{"formula": "gaseous P(vinyl)2⁺", "case": "singlet, cation of: divinylphosphorus", "xc": "ωB97X-D3(BJ)", "distance from central P to ligand C [Å]": 1.741, "C–P–C valence angle [degrees]": 104}
{"formula": "gaseous P(CF3)3⁺", "case": "doublet, cation of: tris(trifluoromethyl)phosphine", "xc": "ωB97X-D3(BJ)", "distance from central P to ligand C [Å]": 1.923, "C–P–C valence angle [degrees]": 110}
{"formula": "gaseous P(tBu)Cl2⁻", "case": "doublet, anion of: (tert-butyl)dichlorophosphine", "xc": "ωB97X-D3(BJ)", "distance from central P to ligand C [Å]": 1.899, "shortest center-to-ligand P-Cl distance [Å]": 2.347, "maximum P–Cl distance (central atom to ligand) [Å]": 2.383, "smallest ∠(C–P–Cl) [degrees]": 94, "maximum C-P-Cl angle [degrees]": 95, "Cl–P–Cl valence angle [degrees]": 145}